- thermal atomic layer deposition of NiSi on the mixed Ni/Si-terminated (010) surface of NiSi, indexed with b < a < c, using alternating NiCl2(tmeda) and SiH3CH3 pulses, NiCl2(tmeda) first, doses: 10 Pa for 2 s then 100 Pa for 10 s, with 5 s purges, tmeda: tetramethylethylenediamine: a mean-field microkinetic model on optB88-vdW//rev-vdW-DF2 (worse than guessing on published processes) (remark: this model missed its lab check; growth from the precursor alone may be false; the model has no sink for the precursor's carbon, so any that stays limits growth; some by-products' volatility is assumed; saturation is unsure, as dense layers rebuild the surface; self-limited growth, with solid C favoured) net Ni atom uptake per ALD cycle at 200 °C 0.24 atoms/nm², net Si atom uptake per ALD cycle at 200 °C 0.26 atoms/nm²
- thermal ALD of Ni on Ni(111) from Ni(tmeda)Cl2, then HI, then H2, doses: 10 Pa for 2 s then 100 Pa for 10 s then 100 Pa for 10 s, with 5 s purges, tmeda: tetramethylethylenediamine: a mean-field microkinetic model on optB88-vdW//rev-vdW-DF2 (worse than guessing on published processes) (remark: this model missed its lab check; the model has no sink for the precursor's carbon, so any that stays limits growth; etching; that may be false, as this functional puts deposition too far uphill) net Ni atom uptake per ALD cycle at 400 °C -9.4 atoms/nm²